Calculated properties

HSE06+D3 run on AlAsSiSe in P3m1, -1% uniaxial strain along [11-20] finished: theoretical E_gap = 1.71 eV
DFT-HSE06 run on In2Si2O7 in C2/m finished: theoretical E_gap = 4.75 eV
DFT-HSE06 run on IrRbS2 in R3m, on the lattice of CsIrS2 finished: theoretical E_gap = 2.23 eV
DFT-PBEsol run on AuSr2O2Br in R-3m finished: theoretical E_gap = 2.49 eV
revPBE0 run on CrCoO3 in R-3 (remark: doubtful) finished: theoretical E_gap = 4.22 eV
DFT-PBEsol run on AlLiH2 in Cmcm finished: theoretical E_gap = 0.00 eV
DFT-HSE06 run on TiCu4S4 in I-42m finished: theoretical E_gap = 2.43 eV
DFT (LDA) run on ordered ZnSn0.5Si0.5N2 in I-4, +1% biaxial strain in the (001) plane finished: theoretical E_gap = 1.87 eV